Relaxed structures from a DFT study of these cases:
- an In vacancy with added 2 H near the interface of amorphous HfO2 on amorphous In2O3
- an In vacancy near the interface of amorphous HfO2 on amorphous In2O3

They can include metastable forms and reference structures, such as a clean host or a free molecule. Learned potentials proposed many of the starting structures, and made any amorphous part.

A periodic cell (H2Hf40In51O158, charge +5), relaxed in r2SCAN:
251
Lattice="11 0 0 0 11 0 0 0 26.2338" pbc="T T T"
O 9.527 7.078 0.171
Hf 7.718 8.115 0.176
Hf 5.769 5.327 0.327
O 5.847 9.395 0.333
In 1.885 5.503 0.364
O 0.004 4.479 0.455
O 4.029 6.24 0.503
O 1.019 0.831 0.589
In 9.771 0.169 0.657
O 7.707 0.934 0.749
O 2.755 3.576 1.006
In 4.101 8.24 1.045
O 2.652 9.692 1.073
In 0.762 2.833 1.436
In 5.822 0.262 1.506
O 8.657 9.325 1.612
O 3.899 1.207 1.679
O 6.877 6.988 1.722
O 1.529 7.081 1.817
In 10.72 8.233 1.828
In 7.928 2.836 1.917
O 9.859 1.89 2.002
O 5.758 4.397 2.098
In 2.185 0.109 2.494
In 4.261 2.989 2.764
O 6.288 1.921 2.883
O 1.134 4.726 2.979
O 0.293 10.085 3.019
O 4.277 7.615 3.054
In 7.402 8.801 3.217
O 1.458 1.931 3.287
O 8.426 4.354 3.26
In 6.768 5.653 3.438
O 5.792 10.139 3.41
In 2.589 6.342 3.481
O 10.014 7.29 3.587
In 10.285 5.23 3.812
In 10.402 1.316 3.929
O 3.621 4.507 4.175
O 7.062 7.299 4.617
O 2.793 10.443 4.559
In 6.266 0.858 4.72
In 1.687 3.51 4.744
O 4.261 1.962 4.761
O 10.487 3.273 4.795
In 4.312 8.892 4.752
O 8.514 9.567 4.777
O 8.438 1.329 4.907
In 0.914 9.413 4.93
O 2.256 7.799 4.973
O 6.639 4.755 5.408
In 9.079 7.64 5.543
O 0.114 0.433 5.654
In 8.413 3.407 5.677
O 1.25 5.383 5.656
In 4.957 3.617 5.825
O 9.343 5.549 5.799
In 3.153 0.717 6.246
O 4.611 7.422 6.202
O 5.146 10.686 6.224
In 9.185 10.703 6.269
O 6.532 2.246 6.449
O 10.584 8.899 6.471
O 2.012 2.527 6.584
In 2.805 6.395 6.676
In 6.365 6.485 6.7
In 10.836 5.046 7.216
O 4.293 4.841 7.312
O 7.829 7.878 7.266
O 9.708 3.222 7.476
In 0.305 1.599 7.564
O 1.737 10.854 7.808
In 5.924 0.758 7.895
O 2.221 7.856 8.027
O 9.554 0.472 8.105
O 4 1.583 8.223
O 1.741 5.026 8.278
O 7.524 5.301 8.432
O 10.671 6.815 8.436
In 0.534 9.046 8.389
In 3.07 3.479 8.515
In 8.723 7.201 8.974
O 5.47 7.305 8.972
H 6.144 8.011 8.979
O 6.929 9.883 9.233
In 8.533 3.434 9.303
O 6.981 1.689 9.39
O 1.36 2.197 9.406
In 3.634 8.3 9.374
O 4.708 10.178 9.386
In 2.68 0.515 9.69
O 9.842 9.174 9.68
In 6.058 5.398 9.88
In 0.939 5.889 9.949
In 8.64 0.125 9.977
O 10.271 4.491 9.976
O 4.382 4.125 10.157
O 5.887 9.996 10.177
O 2.019 9.58 10.262
O 9.357 1.951 10.761
O 2.989 6.992 10.895
O 8.04 7.224 10.926
In 5.487 2.373 10.974
O 7.139 3.913 10.978
In 0.233 2.917 11.095
O 3.625 1.449 11.293
O 0.315 7.088 11.522
O 1.59 4.592 11.583
H 5.179 7.178 11.596
O 5.519 6.28 11.745
In 9.669 8.412 11.678
In 3.568 5.22 11.976
In 1.878 8.456 12.028
O 8.693 10.295 11.986
O 6.689 1.311 12.271
In 8.187 2.837 12.488
O 0.838 1.609 12.761
O 10.088 3.75 12.886
In 7.266 6.967 12.884
O 4.502 3.595 13.027
In 10.927 5.575 12.976
In 2.872 2.259 13.103
O 5.96 8.661 13.134
O 0.197 9.201 13.153
In 6.905 10.494 13.187
O 9.305 7.081 13.423
O 3.179 8.986 13.511
In 10.126 10.93 13.509
O 9.137 1.654 14.017
O 3.767 6.044 14.014
O 1.528 3.917 14.201
O 7.125 3.551 14.256
O 3.583 0.967 14.564
Hf 0.052 2.633 14.597
O 6.322 6.224 14.573
O 8.824 9.494 14.641
O 0.623 6.433 14.728
Hf 4.518 8.017 14.71
In 2.157 10.414 14.71
Hf 5.32 4.312 14.827
O 6.809 0.393 15.113
O 0.413 0.542 15.147
Hf 10.312 8.037 15.17
Hf 2.312 5.486 15.461
Hf 7.878 2.227 15.665
O 9.628 3.633 15.676
O 6.242 8.539 15.729
O 1.107 8.865 15.664
O 3.533 3.862 15.866
O 3.797 9.719 16.033
Hf 4.851 0.625 16.2
O 9.046 6.506 16.181
O 3.323 7.167 16.237
O 5.833 2.591 16.284
Hf 7.054 6.839 16.497
Hf 8.001 10.069 16.478
O 9.095 0.801 16.589
O 0.871 2.481 16.568
O 5.668 5.31 16.712
O 9.865 9.113 16.928
Hf 9.328 4.748 17.297
O 1.72 5.066 17.342
Hf 2.28 8.577 17.305
Hf 0.053 0.846 17.409
O 8.006 3.225 17.519
O 6.221 10.791 17.482
O 3.555 1.139 17.599
Hf 2.531 3.138 17.643
O 7.566 8.406 17.709
O 1.322 10.364 17.934
Hf 6.207 3.967 18.041
O 0.714 7.476 18.059
O 7.599 5.637 18.252
O 4.362 3.407 18.54
O 10.58 4.49 18.767
O 8.507 10.316 18.827
O 1.447 1.699 18.936
Hf 10.106 8.653 18.938
O 10.02 1.611 19.03
O 3.146 9.074 19.119
Hf 6.547 9.718 19.134
Hf 1.211 5.844 19.313
Hf 2.867 0.168 19.383
O 5.791 7.884 19.367
O 2.097 3.911 19.615
O 3.143 6.277 19.552
O 9.009 7.295 19.849
O 4.914 10.736 19.911
Hf 0.191 2.965 20.125
O 6.083 4.493 20.085
Hf 7.11 6.438 20.205
O 10.522 10.012 20.335
Hf 8.919 0.613 20.436
Hf 4.06 3.687 20.511
O 0.44 7.524 20.541
Hf 3.992 7.714 20.461
O 7.178 1.822 20.58
O 3.636 1.716 20.786
O 7.16 10.277 21.067
O 0.269 4.964 21.158
O 8.422 5.163 21.225
O 1.937 10.771 21.225
O 9.56 2.512 21.352
Hf 5.588 0.807 21.515
O 5.446 6.702 21.47
Hf 7.441 3.517 21.811
Hf 9.87 6.563 21.8
Hf 0.851 9.139 21.757
O 1.069 2.494 21.986
O 3.176 4.733 21.966
O 7.783 7.603 21.984
O 2.765 8.117 22.009
O 5.352 2.874 22.139
O 9.284 0.166 22.404
O 10.002 8.551 22.621
O 4.26 10.94 22.749
Hf 2.472 1.099 22.821
Hf 8.038 9.577 22.882
Hf 1.306 4.446 22.97
O 0.713 6.523 23.106
O 6.45 4.824 23.153
Hf 10.21 1.823 23.306
Hf 6.418 6.842 23.34
O 8.185 2.8 23.51
O 6.775 0.346 23.561
Hf 4.437 4.395 23.588
O 6.156 8.865 23.653
O 0.81 0.63 23.848
O 3.011 2.824 23.813
O 9.285 6.282 23.844
O 1.172 9.068 23.834
O 4.503 6.46 23.872
Hf 2.624 7.335 23.944
O 10.748 3.702 24
O 2.493 5.215 24.478
Hf 5.032 10.33 24.543
Hf 10.457 7.902 24.646
O 8.596 9.029 24.787
O 3.156 0.444 24.867
O 3.521 8.872 25.014
O 9.343 1.164 25.066
Hf 7.407 1.771 25.058
In 9.445 4.825 25.367
O 6.844 6.579 25.37
O 5.052 3.822 25.453
O 1.235 7.234 25.527
Hf 1.707 10.206 25.53
O 5.503 1.068 25.662
In 3.625 2.211 25.894
O 7.782 3.731 26.187
O 10.864 9.451 26.219

A periodic cell (H2Hf40In51O158, charge +5), relaxed in HSE06:
251
Lattice="11 0 0 0 11 0 0 0 26.2338" pbc="T T T"
O 0.027 4.457 0.13
O 10.88 9.483 0.065
Hf 5.279 5.453 0.151
Hf 7.728 8.196 0.305
O 5.797 9.47 0.317
O 9.499 7.23 0.381
In 9.748 0.193 0.523
O 1.145 0.8 0.508
O 7.691 0.873 0.639
O 3.694 6.473 0.715
In 1.582 5.693 0.837
O 2.75 3.625 0.975
O 2.728 9.578 1.249
In 0.737 2.848 1.256
In 5.772 0.349 1.38
In 4.363 8.311 1.417
O 3.822 1.22 1.601
O 8.651 9.52 1.706
O 9.928 1.898 1.776
In 7.992 2.822 1.896
O 5.573 4.756 2.005
O 6.656 7.516 2.009
In 10.589 8.489 2.01
O 1.115 7.15 2.397
In 2.162 0.171 2.464
O 6.118 2.125 2.524
In 4.226 3.141 2.559
O 0.743 4.576 2.632
O 8.341 4.596 3.123
O 1.374 1.947 3.242
O 0.27 10.229 3.219
In 6.683 5.866 3.371
O 4.134 7.763 3.437
In 7.505 8.964 3.41
O 5.821 10.281 3.367
In 10.2 5.573 3.634
O 9.491 7.599 3.661
In 10.348 1.385 3.796
O 8.279 1.784 3.907
In 2.401 6.676 3.925
O 3.361 4.653 4.04
In 1.458 3.679 4.444
In 6.372 1.05 4.467
O 4.502 2.184 4.612
O 2.78 10.667 4.567
O 10.367 3.395 4.771
O 6.847 7.38 4.824
In 4.336 9.216 4.895
O 0.909 5.689 5.135
In 8.342 3.583 5.235
In 0.908 9.779 5.198
O 6.449 4.687 5.343
O 8.117 9.805 5.255
O 2.326 8.139 5.511
O 10.778 0.648 5.699
In 4.519 3.984 5.678
O 9.099 5.701 5.714
In 8.944 7.835 5.758
In 3.344 1.077 6.073
O 5.259 10.923 6.136
O 7.508 1.845 6.317
O 2.017 2.807 6.317
In 8.957 0.058 6.632
O 10.516 9.03 6.571
In 6.217 6.458 6.659
In 10.79 5.133 6.835
O 4.741 8.218 6.841
O 4.332 5.545 7.08
In 2.875 7.088 7.252
In 0.484 1.795 7.429
O 4.415 2.628 7.383
O 2.066 0.151 7.539
O 9.942 3.311 7.535
O 7.403 8.001 7.539
In 5.942 9.635 7.744
In 6.164 1.618 7.85
O 1.685 5.245 7.959
O 10.254 6.617 8.22
O 10.293 0.283 8.339
O 7.541 10.909 8.358
In 2.978 3.738 8.461
In 0.4 9.357 8.518
O 7.377 5.374 8.646
O 1.786 7.855 8.772
O 4.881 0.168 8.99
In 8.513 7.174 9.071
In 8.778 3.676 9.23
O 1.554 2.36 9.315
In 2.716 0.513 9.544
O 6.764 2.663 9.545
In 0.768 6.104 9.661
O 9.654 8.965 9.706
In 9 0.094 9.955
O 4.073 4.319 10.097
In 6.043 4.647 10.076
O 10.277 4.68 10.217
O 1.434 10.117 10.343
O 9.38 2.082 10.614
In 5.603 0.97 10.831
O 4.753 7.491 10.95
O 3.373 7.2 10.998
H 7.185 8.426 11.037
In 0.329 2.998 11.07
O 7.771 7.634 11.061
O 3.637 1.267 11.274
O 1.572 4.773 11.422
O 0.497 7.22 11.414
O 6.198 9.888 11.38
O 5.392 6.354 11.517
H 5.428 9.322 11.52
O 7.492 4.641 11.578
In 1.982 8.716 11.744
In 9.791 8.434 11.774
O 9 10.395 11.948
In 3.502 5.211 11.993
O 6.919 1.346 12.273
In 8.283 2.91 12.473
O 0.933 1.663 12.688
In 0.08 5.613 12.831
In 7.382 6.333 12.788
O 10.207 3.772 12.904
In 2.998 2.191 13.057
O 4.458 3.681 13.098
O 0.33 9.171 13.174
In 7.263 10.499 13.216
O 9.349 6.982 13.26
O 3.264 9.062 13.347
In 10.379 10.976 13.485
O 6.276 8.593 13.775
O 3.522 6.221 13.89
O 9.261 1.639 13.981
O 1.64 3.917 14.116
O 7.237 3.486 14.297
O 3.707 0.903 14.497
O 6.23 6.082 14.485
Hf 0.144 2.679 14.561
Hf 4.353 7.943 14.627
O 8.981 9.523 14.589
O 0.582 6.34 14.73
In 2.264 10.358 14.719
Hf 5.394 4.127 14.875
O 6.96 0.351 15.094
O 0.6 0.575 15.108
Hf 10.401 8.011 15.15
O 6.425 8.521 15.224
Hf 2.312 5.45 15.446
Hf 8.005 2.165 15.665
O 9.698 3.57 15.699
O 1.19 8.808 15.669
O 3.571 3.856 15.863
O 3.883 9.628 15.977
O 9.023 6.395 16.083
Hf 4.934 0.589 16.173
O 3.388 7.109 16.241
O 5.903 2.516 16.255
Hf 7.083 6.722 16.407
O 0.957 2.517 16.535
Hf 8.122 10.026 16.491
O 9.246 0.728 16.574
O 5.732 5.201 16.686
O 9.822 8.864 16.941
Hf 9.36 4.711 17.298
Hf 0.193 0.859 17.388
O 1.783 5.075 17.35
O 7.153 8.376 17.439
Hf 2.343 8.51 17.362
O 6.314 10.805 17.421
O 3.587 1.102 17.496
O 8.059 3.168 17.522
Hf 2.6 3.14 17.631
O 1.39 10.307 17.917
Hf 6.285 3.926 18.082
O 0.795 7.458 18.143
O 7.629 5.612 18.218
O 4.437 3.338 18.538
O 10.627 4.473 18.747
O 8.51 10.146 18.749
O 1.526 1.677 18.889
O 10.097 1.529 18.98
Hf 10.188 8.607 19.025
O 3.288 9.014 19.099
Hf 6.51 9.643 19.072
Hf 2.947 0.112 19.34
Hf 1.258 5.819 19.375
O 5.808 7.85 19.545
O 2.15 3.887 19.585
O 3.166 6.285 19.657
O 8.951 7.327 19.829
O 4.977 10.779 19.819
Hf 0.234 2.925 20.086
O 6.108 4.491 20.097
Hf 8.914 0.532 20.349
Hf 7.098 6.433 20.314
O 10.507 10.024 20.392
O 7.186 1.79 20.519
Hf 4.089 3.618 20.508
O 0.398 7.563 20.641
Hf 4.005 7.678 20.644
O 3.637 1.656 20.783
O 7.156 10.193 20.991
O 0.317 4.958 21.131
O 2.064 10.613 21.097
O 9.585 2.426 21.257
O 8.459 5.133 21.26
Hf 5.649 0.738 21.501
O 5.44 6.657 21.67
Hf 7.452 3.472 21.779
O 1.12 2.47 21.896
O 3.2 4.656 21.939
Hf 9.877 6.571 21.871
Hf 0.835 9.227 21.94
O 7.803 7.533 22.034
O 5.377 2.814 22.104
O 2.709 8.007 22.167
O 9.138 0.127 22.314
Hf 2.5 1.019 22.689
O 9.976 8.531 22.737
O 4.267 10.853 22.673
Hf 7.999 9.522 22.894
Hf 1.292 4.411 22.961
Hf 10.211 1.677 23.147
O 0.719 0.274 23.24
O 6.475 4.737 23.189
O 0.493 6.383 23.28
O 8.191 2.712 23.434
O 6.735 0.252 23.47
Hf 6.583 6.719 23.535
Hf 4.419 4.32 23.566
O 6.147 8.755 23.671
O 2.979 2.729 23.782
O 10.721 3.539 23.846
O 9.023 6.262 23.956
O 1.144 8.896 23.992
Hf 2.595 7.227 24.139
O 4.659 6.284 24.268
O 2.522 5.173 24.37
Hf 4.983 10.238 24.491
O 3.007 0.323 24.763
Hf 10.422 7.807 24.785
O 8.543 9 24.845
O 9.362 1.054 24.913
Hf 7.396 1.697 25.006
O 3.548 8.818 25.038
In 9.386 4.563 25.145
O 5.425 1.034 25.523
O 4.941 3.745 25.455
O 6.794 6.581 25.668
O 1.244 7.249 25.72
Hf 1.821 9.969 25.698
In 3.487 2.117 25.832
O 7.878 3.487 26.09

A periodic cell (H2Hf40In51O158, charge +4, net moment 1 μB), relaxed in HSE06:
251
Lattice="11 0 0 0 11 0 0 0 26.2338" pbc="T T T"
O 9.517 7.137 0.206
Hf 7.714 8.148 0.215
Hf 5.665 5.438 0.347
O 5.796 9.421 0.321
O 10.994 4.537 0.42
In 1.816 5.637 0.442
O 3.956 6.36 0.529
In 9.794 0.228 0.649
O 1.009 0.894 0.585
O 7.72 0.931 0.734
O 2.729 3.656 0.998
O 2.669 9.776 1.049
In 4.069 8.314 1.163
In 0.763 2.919 1.438
In 5.817 0.302 1.482
O 3.898 1.28 1.677
O 6.808 7.018 1.743
O 8.611 9.325 1.675
In 10.708 8.265 1.847
In 7.926 2.845 1.886
O 1.508 7.175 1.936
O 9.86 1.943 1.982
O 5.713 4.437 2.078
In 2.144 0.163 2.456
In 4.255 3.035 2.783
O 6.301 1.955 2.87
O 1.041 4.724 2.987
O 0.243 10.112 2.998
O 4.211 7.653 3.139
O 8.421 4.401 3.175
O 1.434 1.963 3.275
In 7.378 8.777 3.268
O 5.816 10.16 3.313
In 6.755 5.616 3.422
In 2.494 6.378 3.566
O 9.91 7.374 3.643
In 10.224 5.298 3.79
In 10.409 1.409 3.905
O 3.581 4.519 4.182
O 2.718 10.46 4.472
O 7.014 7.22 4.636
In 6.279 0.806 4.667
O 4.275 1.958 4.728
In 1.661 3.559 4.702
O 10.436 3.333 4.818
In 4.229 8.903 4.812
O 8.448 1.352 4.851
In 0.861 9.429 4.891
O 8.152 9.561 5.036
O 2.221 7.859 5.09
O 6.63 4.625 5.411
O 0.08 0.439 5.586
O 1.281 5.431 5.638
In 8.98 7.661 5.637
In 8.421 3.37 5.687
O 9.309 5.577 5.797
In 4.982 3.455 5.943
O 5.036 10.586 6.036
In 3.085 0.731 6.117
In 9.185 10.772 6.223
O 4.56 7.412 6.27
O 10.519 8.92 6.447
O 6.524 2.038 6.487
O 1.946 2.514 6.503
In 6.284 6.381 6.614
In 2.8 6.375 6.739
In 10.847 5.042 7.127
O 4.347 4.792 7.341
O 7.668 7.755 7.382
In 0.344 1.572 7.54
O 9.736 3.221 7.471
O 1.687 10.8 7.684
In 5.721 0.447 7.833
O 4.005 1.659 7.998
O 9.631 0.458 8.075
O 1.711 4.935 8.239
O 2.103 7.62 8.277
O 10.595 6.766 8.378
In 0.511 9.028 8.361
In 3.047 3.431 8.541
O 7.559 5.183 8.474
H 6.105 7.692 8.694
In 8.683 7.043 9.006
O 5.395 7.1 8.983
O 4.442 10.163 8.964
In 8.719 3.518 9.308
In 3.679 8.339 9.34
O 6.936 1.01 9.385
O 1.428 2.115 9.397
In 2.775 0.374 9.503
O 9.807 9.155 9.655
In 5.968 5.171 9.774
In 0.992 5.967 9.86
In 8.81 0.114 9.964
O 10.367 4.538 10.015
O 6.866 9.319 9.956
O 4.366 3.936 10.179
O 1.895 9.576 10.228
O 9.435 1.978 10.7
In 5.636 2.044 10.774
O 7.136 3.634 10.777
O 6.053 9.428 10.818
O 3.205 7.092 11.001
O 8.182 7.149 10.989
In 0.337 2.962 11.073
O 3.774 1.245 11.156
H 5.215 6.959 11.444
O 1.661 4.657 11.501
O 0.403 7.091 11.506
O 5.643 6.121 11.685
In 9.756 8.402 11.675
In 3.603 5.214 11.992
In 1.94 8.491 11.992
O 8.796 10.298 11.985
O 6.743 1.254 12.32
In 8.217 2.81 12.453
O 1.013 1.759 12.743
O 10.095 3.787 12.834
In 3.078 2.059 12.919
In 7.316 6.923 12.883
In 0.024 5.588 12.993
O 4.425 3.606 13.097
O 0.263 9.228 13.14
O 6.071 8.638 13.293
In 7.057 10.466 13.27
O 9.354 7.118 13.446
O 3.206 9.019 13.512
In 10.178 10.916 13.563
O 9.211 1.669 13.982
O 3.797 6.109 14.021
O 7.144 3.526 14.207
O 1.392 4.159 14.229
O 3.66 0.929 14.525
Hf 0.114 2.694 14.55
O 6.385 6.18 14.569
O 0.685 6.573 14.716
Hf 4.495 8.042 14.695
O 8.878 9.566 14.656
In 2.204 10.424 14.74
Hf 5.331 4.287 14.829
O 6.878 0.414 15.14
O 0.498 0.603 15.098
Hf 10.35 8.061 15.184
Hf 2.328 5.55 15.476
Hf 7.925 2.244 15.635
O 9.641 3.617 15.668
O 6.388 8.57 15.651
O 1.118 8.955 15.719
O 3.523 3.904 15.862
O 3.866 9.733 16.036
Hf 4.88 0.66 16.211
O 5.848 2.623 16.243
O 9.081 6.461 16.182
O 3.353 7.228 16.253
O 0.915 2.532 16.537
Hf 7.105 6.776 16.462
Hf 8.05 10.108 16.529
O 9.167 0.82 16.583
O 5.682 5.305 16.703
O 9.788 9.002 16.962
Hf 9.349 4.724 17.297
Hf 2.3 8.623 17.341
Hf 0.107 0.914 17.413
O 1.739 5.111 17.352
O 8.005 3.222 17.5
O 6.254 10.882 17.488
O 3.546 1.158 17.568
Hf 2.552 3.188 17.638
O 7.254 8.438 17.587
O 1.312 10.393 17.982
Hf 6.222 3.978 18.05
O 0.761 7.509 18.076
O 7.612 5.641 18.238
O 4.383 3.408 18.55
O 10.606 4.501 18.755
O 8.485 10.266 18.802
O 1.471 1.754 18.92
O 10.047 1.617 19.025
Hf 10.157 8.669 18.974
O 3.188 9.124 19.14
Hf 6.498 9.772 19.147
Hf 1.224 5.869 19.326
Hf 2.875 0.215 19.416
O 5.793 7.961 19.499
O 2.119 3.951 19.613
O 3.143 6.33 19.563
O 8.953 7.369 19.81
O 4.922 10.833 19.914
Hf 0.206 2.994 20.139
O 6.087 4.526 20.074
Hf 7.097 6.479 20.237
Hf 8.924 0.622 20.431
O 10.506 10.058 20.358
Hf 4.064 3.72 20.525
O 0.401 7.568 20.535
Hf 3.989 7.733 20.523
O 7.186 1.859 20.59
O 3.616 1.76 20.812
O 0.266 4.987 21.136
O 7.166 10.316 21.053
O 8.419 5.194 21.228
O 1.931 10.8 21.226
O 9.578 2.506 21.333
O 5.421 6.677 21.507
Hf 5.609 0.847 21.555
Hf 7.426 3.556 21.823
Hf 9.863 6.594 21.831
Hf 0.835 9.175 21.783
O 1.075 2.536 21.989
O 3.166 4.756 21.973
O 7.767 7.609 22
O 2.725 8.146 22.025
O 5.354 2.91 22.133
O 9.265 0.185 22.396
O 9.976 8.572 22.631
Hf 2.483 1.151 22.828
O 4.248 10.986 22.752
Hf 8.019 9.599 22.891
Hf 1.288 4.506 22.979
O 0.668 6.546 23.094
O 6.437 4.847 23.175
Hf 10.211 1.835 23.291
Hf 6.397 6.868 23.374
O 6.755 0.373 23.534
O 8.185 2.802 23.487
Hf 4.409 4.445 23.613
O 6.124 8.9 23.619
O 0.813 0.65 23.822
O 3.015 2.866 23.828
O 1.126 9.095 23.836
O 9.261 6.297 23.868
O 4.488 6.492 23.926
O 10.73 3.716 23.975
Hf 2.575 7.364 23.985
O 2.461 5.262 24.484
Hf 4.998 10.347 24.557
Hf 10.448 7.911 24.672
O 8.551 9.033 24.791
O 3.143 0.503 24.877
O 9.347 1.171 25.042
O 3.481 8.947 24.968
Hf 7.419 1.784 25.054
In 9.436 4.808 25.336
O 6.821 6.614 25.401
O 5.018 3.899 25.482
O 1.226 7.324 25.546
Hf 1.694 10.238 25.52
O 5.504 1.107 25.652
In 3.613 2.267 25.916
O 7.825 3.679 26.15
O 10.836 9.515 26.228

A periodic cell (H2Hf40In51O158, charge +3), relaxed in HSE06:
251
Lattice="11 0 0 0 11 0 0 0 26.2338" pbc="T T T"
O 10.873 9.515 0.033
Hf 5.346 5.52 0.188
O 9.499 7.231 0.333
Hf 7.714 8.207 0.303
O 5.795 9.503 0.262
O 10.946 4.549 0.413
O 1.065 0.873 0.54
In 9.797 0.236 0.649
O 3.743 6.556 0.593
O 7.719 0.869 0.737
In 1.67 5.74 0.792
O 2.694 3.723 0.971
O 2.765 9.761 1.125
In 0.754 2.886 1.342
In 5.73 0.392 1.406
In 4.285 8.384 1.44
O 3.793 1.348 1.613
O 8.636 9.416 1.761
O 9.901 1.972 1.898
O 6.543 7.479 1.886
In 7.956 2.862 2.006
O 5.558 4.712 1.984
In 10.642 8.434 1.977
O 1.4 7.368 2.161
In 2.116 0.22 2.467
O 6.136 2.077 2.65
In 4.247 3.139 2.696
O 8.339 4.768 2.811
O 1.014 4.875 2.896
O 0.189 10.275 3.11
O 1.337 2.035 3.248
O 5.606 10.246 3.235
In 6.651 5.882 3.326
O 4.127 7.664 3.407
In 7.341 9.083 3.383
In 10.126 5.372 3.609
O 9.897 7.478 3.745
In 2.331 6.567 3.822
In 10.303 1.513 3.931
O 8.278 2.075 4.146
O 3.534 4.553 4.154
O 2.617 10.692 4.533
In 6.367 0.977 4.603
In 1.633 3.667 4.598
O 4.394 2.048 4.68
O 7.069 7.455 4.667
O 10.479 3.527 4.83
In 4.138 9.174 4.836
O 7.85 10.38 4.974
In 0.757 9.72 5.077
O 6.461 4.859 5.263
O 2.181 8.168 5.331
O 1.373 5.649 5.575
O 10.671 0.583 5.734
In 8.325 3.548 5.651
O 9.173 5.55 5.67
In 8.982 7.605 5.662
In 4.797 3.72 5.854
O 5.051 10.695 6.105
In 3.235 0.95 6.173
O 6.741 2.293 6.336
O 1.867 2.628 6.384
O 10.297 9.013 6.483
In 6.131 6.457 6.617
O 4.626 7.955 6.595
In 8.951 10.67 6.693
In 10.835 4.971 6.883
In 2.662 6.823 6.982
O 4.295 5.319 7.189
O 7.464 8.033 7.26
In 0.378 1.723 7.533
O 9.656 3.281 7.532
O 4.228 2.412 7.56
O 1.895 0.041 7.668
In 5.647 9.404 7.801
In 6.014 1.395 8.079
O 10.206 6.502 8.145
O 1.627 5.082 8.17
O 7.436 10.764 8.215
O 10.141 0.289 8.408
O 7.303 5.504 8.491
O 1.671 7.831 8.496
In 3.075 3.751 8.609
In 0.501 9.522 8.578
In 8.535 7.345 8.907
O 4.724 10.929 8.918
O 1.549 2.322 9.355
In 8.559 3.806 9.383
O 5.379 7.914 9.382
O 6.821 2.594 9.509
In 2.872 0.524 9.639
In 0.721 6.2 9.634
O 9.658 9.03 9.655
In 8.688 0.135 9.985
In 5.956 5.871 9.979
O 4.39 4.422 10.14
H 5.599 8.328 10.225
O 10.272 4.646 10.254
H 3.63 7.503 10.277
O 1.537 10.14 10.435
O 9.365 2.047 10.702
O 2.947 7.136 10.858
O 7.898 7.284 10.899
In 0.352 2.977 11.02
In 5.487 2.818 11.13
O 3.694 1.708 11.2
O 6.716 0.221 11.353
O 7.328 4.38 11.444
O 0.334 7.201 11.396
O 1.655 4.695 11.566
In 9.582 8.308 11.695
In 1.861 8.661 11.8
O 5.428 6.425 11.867
In 3.592 5.397 11.982
O 9.038 10.317 11.982
O 6.716 1.42 12.224
In 8.403 2.873 12.47
O 0.883 1.595 12.699
In 7.355 6.196 12.675
In 0.052 5.597 12.778
O 4.56 3.64 13.021
O 10.251 3.742 12.967
In 2.936 2.249 13.081
O 0.269 9.075 13.243
O 9.303 6.92 13.321
In 7.342 10.422 13.261
In 10.478 10.977 13.342
O 3.181 8.946 13.406
O 6.218 8.629 13.77
O 9.228 1.551 13.97
O 3.675 6.057 14.03
O 7.191 3.393 14.229
O 1.685 3.779 14.204
O 3.651 0.904 14.507
O 6.403 6.021 14.54
Hf 0.129 2.614 14.592
Hf 4.355 7.913 14.634
O 8.923 9.477 14.611
O 0.64 6.319 14.672
In 2.249 10.331 14.745
Hf 5.398 4.176 14.864
O 6.923 0.342 15.069
O 0.56 0.524 15.118
Hf 10.404 7.993 15.087
O 6.388 8.534 15.223
Hf 2.311 5.399 15.467
Hf 7.975 2.139 15.654
O 9.671 3.524 15.696
O 1.181 8.789 15.703
O 3.6 3.817 15.892
O 3.881 9.62 15.998
O 9.086 6.365 16.138
Hf 4.906 0.581 16.173
O 5.895 2.518 16.252
O 3.35 7.099 16.258
Hf 7.132 6.704 16.398
Hf 8.12 10.005 16.48
O 9.216 0.723 16.591
O 0.928 2.462 16.582
O 5.722 5.226 16.706
O 9.827 8.872 16.918
Hf 9.365 4.667 17.309
Hf 0.154 0.814 17.419
O 1.767 5.01 17.359
O 7.166 8.373 17.433
Hf 2.323 8.493 17.374
O 6.302 10.807 17.424
O 3.577 1.055 17.541
O 8.038 3.144 17.518
Hf 2.596 3.084 17.652
O 1.36 10.28 17.96
Hf 6.268 3.914 18.066
O 0.786 7.409 18.122
O 7.641 5.583 18.217
O 4.434 3.303 18.55
O 10.626 4.426 18.766
O 8.52 10.136 18.763
O 1.513 1.638 18.93
O 10.085 1.508 19.021
Hf 10.17 8.57 18.975
Hf 6.526 9.652 19.074
O 3.228 9.007 19.164
Hf 2.918 0.097 19.417
Hf 1.256 5.771 19.364
O 5.825 7.851 19.531
O 2.154 3.848 19.603
O 3.171 6.257 19.6
O 8.956 7.291 19.809
O 4.971 10.738 19.866
Hf 0.233 2.897 20.134
O 6.113 4.466 20.083
Hf 7.112 6.404 20.292
Hf 8.941 0.513 20.408
O 10.524 9.952 20.364
Hf 4.104 3.597 20.521
O 7.212 1.764 20.565
O 0.409 7.476 20.591
Hf 4.023 7.631 20.605
O 3.641 1.643 20.8
O 7.198 10.2 21.005
O 0.317 4.902 21.14
O 1.969 10.662 21.216
O 9.593 2.417 21.311
O 8.46 5.106 21.253
Hf 5.652 0.728 21.539
O 5.455 6.618 21.628
Hf 7.471 3.448 21.816
Hf 0.852 9.077 21.844
O 3.209 4.669 21.929
Hf 9.877 6.521 21.881
O 1.096 2.436 21.965
O 7.813 7.518 22.02
O 5.39 2.813 22.111
O 2.726 7.981 22.11
O 9.267 0.1 22.368
O 9.988 8.499 22.685
O 4.262 10.882 22.713
Hf 2.506 1.049 22.808
Hf 8.014 9.531 22.896
Hf 1.315 4.418 22.987
O 6.493 4.746 23.192
O 0.559 6.41 23.195
Hf 10.23 1.723 23.27
O 6.76 0.265 23.476
O 8.217 2.7 23.471
Hf 6.574 6.745 23.505
Hf 4.437 4.377 23.567
O 6.147 8.778 23.634
O 0.824 0.509 23.747
O 3 2.8 23.79
O 9.107 6.252 23.944
O 1.135 8.959 23.909
O 10.754 3.606 23.969
Hf 2.607 7.273 24.121
O 4.657 6.351 24.195
O 2.537 5.209 24.382
Hf 5.023 10.274 24.545
O 3.146 0.441 24.847
Hf 10.427 7.853 24.76
O 8.538 9 24.819
O 9.373 1.067 25.008
O 3.498 8.911 24.954
Hf 7.443 1.731 25.095
In 9.409 4.659 25.292
O 4.952 3.836 25.463
O 5.493 1.104 25.568
O 6.855 6.579 25.593
O 1.206 7.222 25.625
Hf 1.767 10.144 25.575
In 3.537 2.244 25.88
O 7.892 3.5 26.128
